Computed values

Formula	Space group	Functional	Result
AgAl(SeO3)2	Pna2_1, No. 33	DFT (r2SCAN)	electron mass (along c) 0.87 m_e; electron mass (along b) 1.4 m_e; electron mass (along a) 1.5 m_e
BiScTeO6	P-31c, No. 163	DFT (r2SCAN)	electron mass (in the ab plane) 0.51 m_e; electron mass (along c) 0.74 m_e
Y2Pt4ZnSi3	P-4m2	DFT (r2SCAN)	interband ε2 (0.5 eV) 66; interband ε2 (0.75 eV) 40; interband ε2 (1 eV) 26; interband ε2 (1.25 eV) 18; interband ε2 (1.5 eV) 15; interband ε2 (2 eV) 11
Ba-Ca compound Ba8Ca	I4/mmm, No. 139	DFT (r2SCAN)	magnetic moment 0.02 μB/atom
KLiBeCl4	P21/m	DFT (r2SCAN)	distance to the next valence band 0.44 eV
nickel iron protactinium oxide (NiFePa2O8)	I-4, No. 82	r²SCAN+U shifted to the HSE06 gap	computed onset above band gap 0.20 eV; onset of direct absorption at 10 per μm 2.84 eV; direct absorption at 589 nm 0.00 per μm; efficiency of an ideal solar cell 0.5 μm thick by direct absorption 9.3 %
SbBrF8	Pcca, No. 54	r²SCAN+rVV10	mean Bader charge (Sb) 3.40 e; mean Bader charge (Br) 1.69 e; mean Bader charge (F) -0.64 e
C32H40N2S2	P-1	r²SCAN+rVV10	quadrupole coupling size (S) 28.4 MHz; highest NQR line (S) 15.2 MHz
Ga-Al compound Ga7Al3	C2/m, No. 12	DFT (r2SCAN)	width of hyperbolic range 0.00 eV; mean interband ε2 from 800 to 2500 nm 84
lithium magnesium scandium sulfide (LiMg2ScS4)	P2/m, No. 10	DFT (r2SCAN)	hole mass (at 10° from [101]) 0.72 m_e; hole mass (at 10° from [10−1]) 1.0 m_e; hole mass (along b) 1.4 m_e
Ba-Mg-Pt-Zn compound BaMgPtZn2	Imm2, No. 44	DFT (r2SCAN)	resistivity times mean free path along worst axis 22.5 ×10⁻¹⁶ Ω m²
CaBe2Ge2-type NdIr2Si2	-	DFT (r2SCAN)	mean Bader basin volume (Nd) 17.7 Å³; mean Bader basin volume (Ir) 23.0 Å³; mean Bader basin volume (Si) 11.1 Å³